amorphous InGaZnO4 of low density (5.53 g/cm³), O atom (neighbours Ga at 1.82 Å (which has 4 O), Ga at 1.89 Å (4 O), In at 2.18 Å (6 O); 2.99 Å from the defect) at an O vacancy holding one H (charge +1; as H on metal; the missing O was bonded to 1 Ga and 2 Zn; nearest metals Ga at 1.7 Å, Zn at 2.0 Å, Ga at 3.0 Å, Zn at 3.1 Å and Ga at 3.7 Å)
functional: r2SCAN meta-GGA
remark: such values missed their lab check; a learned potential made the glass
oxygen-17 quadrupolar coupling C_Q: 4.79 MHz
asymmetry parameter of the nuclear quadrupole interaction: 0.45